DFT results

1. sodium lanthanum titanate in P4/mmm: PET-OMAD-S+D3(BJ) (machine-learned potential) atomic volume 11.4 A^3/atom
2. ordered Ga₀.₇₅Al₀.₂₅As in P3m1, +3.6% uniaxial strain along [0001]: WC calculated E_g^dir 0.261 eV; vs measured: Ga0.75Al0.25As (alloy, F-43m): band gap 1.81 eV (film, 300 K, direct, reflectivity)
3. Y2HfSiO7 in Cm, -0.5% uniaxial strain along [001]: MACE-MPA-0 (machine-learned potential) atomic volume 14.9 A^3/atom
4. SbGaSe2Te in C2/m, +2% biaxial strain in the (100) plane: r²SCAN+D3(BJ) electronic density of states near the Fermi level (within about 0.2 eV) 0.253 states/eV per atom, mean in-plane normal stress in the tension-positive convention 1.714 GPa
5. Ca₂TiVO₆ in P1̄: PBE+U a-axis length 5.439 Å, b-axis length 5.450 Å, cell length c 9.405 Å
6. cubic scandium nitride, -2.25% biaxial strain in the (001) plane, other dimensions held: PET-MAD-S 1.6 (machine-learned potential) frequency of the lowest Γ-point optical mode (negative values denote imaginary frequencies) 359.2 1/cm
7. strontium peroxide in I4/mmm, at 4 GPa: DFT (r2SCAN) a-axis length 3.504 Å, cell length c 6.571 Å, crystallographic density D_x 4.925 g/cm3, mean NN distance 1.842 Å, shortest Sr nearest-neighbor distance 2.539 Å; vs measured: SrO2 (CaC2 type, I4/mmm) at ambient pressure: a = 5.03 Å (larger face-centred tetragonal cell); SrO2 (tetragonal, I4/mmm) at ambient pressure: density 4.78 g/cm³ (298 K)
8. AuCuSn₂ in P3̄m1: PET-OMAD-S (machine-learned potential) formation energy -0.15 eV per atom